Computed values

Compound; Symmetry; Case; Method; Remark; Result
HfZrO4; Pc; La on Zr's site next to Y on Hf's site, polar orthorhombic phase, Hf and Zr in alternate (001) planes, charge 0; r2SCAN meta-GGA; such values missed their lab check; "initial-state ΔBE(O 1s) w.r.t. perfect crystal (one atom at r = 3.2 Å from defect center, 3rd highest value of 3 site types at this r) -0.23 eV; initial-state ΔE_B(O 1s) w.r.t. perfect crystal (one atom at r = 3.2 Å from defect center, 2nd highest value of 3 site types at this r) 0.35 eV; oxygen 1s initial-state core-level shift (CLS) in binding energy with respect to the pristine crystal, for the one atom with the highest value among 3 inequivalent types 3.2 Å from the center of the defect 3.15 eV; O 1s binding energy shift relative to defect-free bulk in the initial-state approximation (single atom 3.5 Å from the defect centre) 0.02 eV; O 1s binding energy shift relative to defect-free bulk in the initial-state approximation (single atom 3.9 Å from the defect centre) -0.19 eV; initial-state O 1s ΔBE referenced to the defect-free host (1 atom, distance to defect center 4.0 Å, algebraic minimum over 2 nonequivalent sites at that distance) -0.38 eV"
α-cristobalite SiO2(101) with 4.9 single Si-OH groups per nm²; -; reaction O-H* + CrCp2 → O-Cr(C5H5)* + CpH (first ligand exchange), 1.63 nm² cell; transition-state theory on r2SCAN+rVV10; "this method missed its lab check on barriers; a spin crossing wasn't calculated; the products lie above the transition state"; "log10 of the surface reaction rate constant in s⁻¹, starting from the adsorbed state, at 100 °C -1.2; log10 of the surface reaction rate constant in s⁻¹, starting from the adsorbed state, at 200 °C 1.7; log10 of the surface reaction rate constant in s⁻¹, starting from the adsorbed state, at 300 °C 3.5; log10 of the surface reaction rate constant in s⁻¹, starting from the adsorbed state, at 400 °C 4.9"
zinc blende SiC; -; Co(Si) center, net spin 1 μB at charge 0 and 2 μB at charge -1, in a metastable form at charge -1; HSE06 + one-dimensional multiphonon theory; "from an extrapolated curve; such values missed their lab check badly, and real capture can be far faster"; "electron trapping cross-section at 300 K, direct multiphonon mechanism, trap charge 0 before capture 5.2e-17 cm²; electron trapping cross-section at 150 K, direct multiphonon mechanism, trap charge 0 before capture 5.6e-17 cm²; electron trapping cross-section at 450 K, direct multiphonon mechanism, trap charge 0 before capture 6.2e-17 cm²; direct multiphonon rate coefficient for electron capture at T = 300 K into the defect with initial charge q = 0 1.1e-09 cm³/s; E_a of the electron capture cross section around 300 K, defect initially in charge state 0 0.01 eV"
reaction NiCl2* → NiCl* + Cl* on Ni-terminated δ-Ni2Si(100) (axes b < a < c) precovered with 11.5 H per nm²; -; 1.05 nm² cell; r2SCAN+rVV10//rev-vdW-DF2; the same calculation in rev-vdW-DF2 missed its lab check on clean surfaces' barriers; "forward barrier E_a,fwd, referenced to the adsorbed reactant 0.39 eV; transition-state energy relative to the gas-phase reactant -2.11 eV; transition-state destabilization relative to the clean surface, both energies referenced to the gas (positive = less stable) 1.36 eV"